{"formula": "Janus monolayer NbOClI of NbOI2 type with Cl on top and I on the bottom", "case": "relaxed from a polar start", "xc": "PBEsol with spin-orbit coupling", "remark": "not checked against measurements", "valence band maximum relative to the vacuum above (at 0.25 of the way from X to S) [eV]": -6.023, "conduction band edge at Γ with respect to the vacuum level above the slab [eV]": -5.333}
{"formula": "a bilayer of BiTeI (Te-Bi-I from the bottom) in AbC AcB stacking", "case": "sites lettered from the bottom, anions in capitals", "xc": "HSE06 on r2SCAN+rVV10 geometries", "remark": "not checked against measurements", "energy of the top of the valence band measured from the vacuum level on the upper side, at 0.24 of the distance from Γ to K [eV]": -6.375, "proportion of the valence-band-edge state localised in layer 1 from the bottom [%]": 6, "proportion of the valence-band-edge state localised in layer 2 from the bottom [%]": 94, "conduction band edge at Γ with respect to the vacuum level above the slab [eV]": -4.703, "proportion of the conduction-band-edge state localised in layer 1 from the bottom [%]": 91, "proportion of the conduction-band-edge state localised in layer 2 from the bottom [%]": 9}
{"formula": "vertically stacked bilayer of SnSSe over PtSe2 (SnSSe ordered S-Sn-Se from below) in AbC BcA stacking", "case": "stacking listed bottom to top, anions in uppercase, layers strained to a common in-plane lattice constant", "xc": "HSE06 on r2SCAN+rVV10 geometries", "remark": "not checked against measurements", "energy of the top of the valence band measured from the vacuum level on the upper side, at 0.33 of the distance from Γ to K [eV]": -5.847, "proportion of the valence-band-edge state localised in layer 1 from the bottom [%]": 89, "proportion of the valence-band-edge state localised in layer 2 from the bottom [%]": 11, "conduction band minimum at M relative to the top vacuum level [eV]": -4.845, "proportion of the conduction-band-edge state localised in layer 1 from the bottom [%]": 2, "proportion of the conduction-band-edge state localised in layer 2 from the bottom [%]": 98}
{"formula": "2D TaOI2 (monolayer, NbOI2 prototype)", "case": "relaxed from a polar start", "xc": "PBEsol", "remark": "not checked against measurements; it has no polar well", "VB edge position relative to E_vac on the upper side [eV]": -4.989, "E_C − E_vac,top [eV]": -4.080}
{"formula": "AP-stacked heterobilayer of GaSe-structured InS over ZrSe2 with the AbC BaaB stacking sequence", "case": "stacking listed bottom to top, anions in uppercase, layers strained to a common in-plane lattice constant", "xc": "rev-vdW-DF2", "remark": "not checked against measurements", "VB edge position relative to E_vac on the upper side [eV]": -5.959, "E_C − E_vac,top [eV]": -5.392}
{"formula": "vertical heterostructure of one SnS2 monolayer on one polar α-In2Se3-type In2Te3 monolayer", "case": "2×2/√3×√3 stacking, 30° rotation, mismatch taken up by the polar layer, its sixfold-coordinated side facing SnS2 and its dipole pointing away", "xc": "rev-vdW-DF2", "remark": "not checked against measurements; rough, as the gap is nearly or fully closed", "VB edge position relative to E_vac on the upper side [eV]": -5.581, "E_C − E_vac,top [eV]": -5.518}
{"formula": "bilayer of WSiGeN4 (N-Si-N-W-N-Ge-N from the bottom) in AbBcBbA BaAcAaB stacking", "case": "stacking listed bottom to top, anions in uppercase", "xc": "r2SCAN+rVV10", "remark": "not checked against measurements", "absolute Γ-point VBM position (referenced to the vacuum above) [eV]": -5.549, "proportion of the valence-band-edge state localised in layer 1 from the bottom [%]": 2, "proportion of the valence-band-edge state localised in layer 2 from the bottom [%]": 98, "conduction band minimum at K relative to the top vacuum level [eV]": -4.319, "proportion of the conduction-band-edge state localised in layer 1 from the bottom [%]": 100, "proportion of the conduction-band-edge state localised in layer 2 from the bottom [%]": 0.00}
{"formula": "PtSSe on ZrS2 with the Se plane at the interface (Se-Pt-S upward), AbC AbC stacking", "case": "stacking listed bottom to top, anions in uppercase, layers strained to a common in-plane lattice constant", "xc": "LDA", "remark": "not checked against measurements", "VB edge position relative to E_vac on the upper side [eV]": -6.488, "E_C − E_vac,top [eV]": -6.187}
{"formula": "bilayer of GaSe-type GaInS2 (S-In-Ga-S from the bottom) on HfSe2 in AbC AbbA stacking", "case": "stacking listed bottom to top, anions in uppercase, layers strained to a common in-plane lattice constant", "xc": "r2SCAN+rVV10", "remark": "not checked against measurements", "absolute Γ-point VBM position (referenced to the vacuum above) [eV]": -5.479, "proportion of the valence-band-edge state localised in layer 1 from the bottom [%]": 100, "proportion of the valence-band-edge state localised in layer 2 from the bottom [%]": 0.00, "conduction band minimum at M relative to the top vacuum level [eV]": -4.624, "proportion of the conduction-band-edge state localised in layer 1 from the bottom [%]": 99, "proportion of the conduction-band-edge state localised in layer 2 from the bottom [%]": 1}
{"formula": "bilayer WSSe with the Se–Se interface (S–W–Se/Se–W–S) and AbA BcB stacking", "case": "4 GPa out-of-plane compression, bottom-to-top site notation, anions capitalized", "xc": "LDA", "remark": "not checked against measurements", "VB edge position relative to E_vac on the upper side [eV]": -5.723, "E_C − E_vac,top [eV]": -4.515}
{"formula": "AbbA BaaB stacking of GaSe-type Ga2SeTe (Te-Ga-Ga-Se from the bottom) on GaSe-type Ga2SeTe (Se-Ga-Ga-Te from the bottom)", "case": "stacking listed bottom to top, anions in uppercase", "xc": "rev-vdW-DF2 with spin-orbit coupling", "remark": "not checked against measurements", "absolute Γ-point VBM position (referenced to the vacuum above) [eV]": -5.305, "proportion of the valence-band-edge state localised in layer 1 from the bottom [%]": 50, "proportion of the valence-band-edge state localised in layer 2 from the bottom [%]": 50, "conduction band edge at Γ with respect to the vacuum level above the slab [eV]": -4.621, "proportion of the conduction-band-edge state localised in layer 1 from the bottom [%]": 50, "proportion of the conduction-band-edge state localised in layer 2 from the bottom [%]": 50}
{"formula": "two GaSe-type In2SSe layers, Se-In-In-S (from the bottom) on S-In-In-Se (from the bottom), AbbA BccB stacked", "case": "stacking listed bottom to top, anions in uppercase", "xc": "rev-vdW-DF2 with spin-orbit coupling", "remark": "not checked against measurements", "energy of the top of the valence band measured from the vacuum level on the upper side, at 0.22 of the distance from Γ to K [eV]": -6.149, "proportion of the valence-band-edge state localised in layer 1 from the bottom [%]": 49, "proportion of the valence-band-edge state localised in layer 2 from the bottom [%]": 51, "conduction band edge at Γ with respect to the vacuum level above the slab [eV]": -5.110, "proportion of the conduction-band-edge state localised in layer 1 from the bottom [%]": 49, "proportion of the conduction-band-edge state localised in layer 2 from the bottom [%]": 51}